Simulation summary

| Compound | Space group | Case | Functional | Energy per unit area to pull the two half-crystals rigidly apart by 0.25 Å [J/m2] | Energy per unit area to pull the two half-crystals rigidly apart by 0.45 Å [J/m2] | Energy per unit area to pull the two half-crystals rigidly apart by 0.52 Å [J/m2] | Energy per unit area to pull the two half-crystals rigidly apart by 0.65 Å [J/m2] | Energy per unit area to pull the two half-crystals rigidly apart by 0.9 Å [J/m2] | Energy per unit area to pull the two half-crystals rigidly apart by 1.4 Å [J/m2] |
|---|---|---|---|---|---|---|---|---|---|
| ruthenium metal (Ru) | P63/mmc | cleavage through a sheet of Rh on Ru sites in the (0001) plane, 3.95 Rh atoms/nm² (1 per 4 primitive surface cells), charge-neutral supercell, cleaved between atomic layers 2.13 Å apart | DFT-r2SCAN | 0.460 | 1.169 | 1.434 | 1.923 | 2.803 | 4.139 |